Computed values

Compound, Symmetry, System, Functional, Remark, Result
orthorhombic Ca3PdGe3, "Cmcm, No. 63", "neutral Ge self-interstitial (Ge_i), 28-atom host supercell", PBEsol, -, density of states N(E) averaged over approximately EF ± 0.4 eV 0.400 states/eV per atom
tetragonal Ir2Ni3Cu3Al8, "P4mm, No. 99", "Li at the Cu position (Li_Cu) (next to 8 Al, 1 Cu and 5 Ir), substituted fraction x = 1/6", optPBE-vdW, -, density of states N(E) averaged over approximately EF ± 0.4 eV 0.334 states/eV per atom
A15 V3Ge, -, -, BEEF-vdW, -, density of states N(E) averaged over approximately EF ± 0.4 eV 1.319 states/eV per atom
trigonal Co3Ag2, "P3m1, No. 156", "Pd at the Ag position (Pd_Ag) (site 3 of 4), x_Pd = 8.33%", SCAN+rVV10, -, density of states N(E) averaged over approximately EF ± 0.4 eV 0.708 states/eV per atom; spin polarization P close to the Fermi level -63.73 %; cell spin magnetic moment 33.26 μB; maximum site-projected spin moment 2.030 μB
cubic La6In2CO, "Fm-3m, No. 225", "Cl at the C position (Cl_C), substituted fraction x = 1/4", LDA, -, density of states N(E) averaged over approximately EF ± 0.4 eV 0.554 states/eV per atom
trigonal Ru2CoNi3Al6, "P3m1, No. 156", -, HSE06, -, density of states N(E) averaged over approximately EF ± 0.4 eV 0.362 states/eV per atom
delafossite PtCoO2, -, "Na substituting for Co, 1 in 7", r2SCAN, doubtful, density of states N(E) averaged over approximately EF ± 0.4 eV 0.417 states/eV per atom
trigonal Hf3Zr2Se6Te4, "P3m1, No. 156", -, OFR2, -, density of states N(E) averaged over approximately EF ± 0.4 eV 0.226 states/eV per atom
TiNi6Ge6, P6/mmm, -, LDA, -, density of states N(E) averaged over approximately EF ± 0.4 eV 0.651 states/eV per atom; spin polarization P close to the Fermi level -0.22 %; maximum site-projected spin moment 0.073 μB
triclinic Pd2BiO4, "P-1, No. 2", "Pb at the Pd position (Pb_Pd) (site 3 of 4), substituted fraction x = 1/8", TM, -, density of states N(E) averaged over approximately EF ± 0.4 eV 0.180 states/eV per atom
Ca2Au4AgAl3, C222, "Hg substituting for Al (5-fold site), 1 in 9", PBEsol, -, density of states N(E) averaged over approximately EF ± 0.4 eV 0.415 states/eV per atom
tetragonal YGeS, "I4/mmm, No. 139", "Si at the Ge position (Si_Ge), substituted fraction x = 1/10", HSE06, -, density of states N(E) averaged over approximately EF ± 0.4 eV 0.280 states/eV per atom
monoclinic MgAuBiTe3, "P2_1/m, No. 11", -, HSE12s, -, density of states N(E) averaged over approximately EF ± 0.4 eV 0.188 states/eV per atom
monoclinic Hf3Ta4NbC8, "P2/m, No. 10", "neutral Ta vacancy (V_Ta) (site 1 of 3), 32-atom host supercell", r2SCAN, -, density of states N(E) averaged over approximately EF ± 0.4 eV 0.213 states/eV per atom
trigonal VW4CrN6, "P3m1, No. 156", "In at the Cr position (In_Cr), substituted fraction x = 1/4", r2SCAN, doubtful, density of states N(E) averaged over approximately EF ± 0.4 eV 0.327 states/eV per atom; spin polarization P close to the Fermi level -2.88 %; cell spin magnetic moment 3.479 μB; maximum site-projected spin moment 2.872 μB
rhombohedral Ni2CuAl2, "R3m, No. 160", "neutral Al vacancy (V_Al) (next to 6 Al, 3 Cu and 3 Ni), 35-atom host supercell", PBEsol, -, density of states N(E) averaged over approximately EF ± 0.4 eV 0.593 states/eV per atom
orthorhombic Pd5Cu3, "Cmmm, No. 65", "Ag at the Cu position (Ag_Cu) (next to 2 Cu and 10 Pd), substituted fraction x = 1/12", r2SCAN, -, density of states N(E) averaged over approximately EF ± 0.4 eV 0.841 states/eV per atom
Ge5Si2C, Pm, "neutral F interstitial, 32-atom cell", PBEsol, -, density of states N(E) averaged over approximately EF ± 0.4 eV 0.151 states/eV per atom
rhombohedral YZrN2, "R-3m, No. 166", -, BEEF-vdW, -, density of states N(E) averaged over approximately EF ± 0.4 eV 0.231 states/eV per atom
Y4Au3Al, Pmm2, "In substituting for Au (site 1 of 3), 1 in 12", r2SCAN, -, density of states N(E) averaged over approximately EF ± 0.4 eV 0.756 states/eV per atom
orthorhombic Pt3Ni2CuAl6, "Cmmm, No. 65", "neutral Al vacancy (V_Al) (next to 6 Al, 4 Ni and 4 Pt), 24-atom host supercell", AM05, -, density of states N(E) averaged over approximately EF ± 0.4 eV 0.379 states/eV per atom
PdP3, Im-3, "As substituting for P, 1 in 24", PBEsol, -, density of states N(E) averaged over approximately EF ± 0.4 eV 0.383 states/eV per atom
Ti3Cu, Pm-3n, -, PBEsol, -, density of states N(E) averaged over approximately EF ± 0.4 eV 1.209 states/eV per atom
trigonal Sr6ZnBi2, "P31m, No. 157", -, PBEsol, -, density of states N(E) averaged over approximately EF ± 0.4 eV 0.786 states/eV per atom